Simulation summary

According to SevenNet-l3i5 (machine-learned potential), V3CrRu4 (Im-3m, no. 229) has a Debye temperature (elastic) of 331.8 K.

At the r²SCAN+D3(BJ)-ATM level, Ca2In8Ga (P4/mmm, no. 123) shows an average DOS within approximately ±0.4 eV of the Fermi level of 0.432 states/eV per atom.

According to DFT-PBEsol, Ta2WCo9 (P-3m1) has an E_f of -0.2 eV atom⁻¹.

At the DFT-PBEsol level, a neutral Fe-on-Co antisite in FeCoSi (P-62m) (27-atom cell) shows an average DOS within approximately ±0.4 eV of the Fermi level of 0.865 states/eV per atom, a spin polarization P close to the Fermi level of -49.75 %, a total magnetic moment per cell of 25.44 μB and a largest local magnetic moment (spin contribution) of 2.328 μB.